First-principles data

Calculations on Er2NiAs2 [P63/mmc] with r²SCAN yield an elastic constant C$_{11}$ of 188 GPa, an elastic constant C$_{12}$ of 86.3 GPa, an elastic constant C$_{13}$ of 69.2 GPa, an elastic constant C$_{33}$ of 144 GPa and an elastic constant C$_{44}$ of 66.3 GPa.
Calculations on Pt5ZnAl2 [Cmmm] with r²SCAN yield an elastic constant C$_{44}$ of 127 GPa, an elastic constant C$_{55}$ of 98.1 GPa and an elastic constant C$_{66}$ of 116 GPa.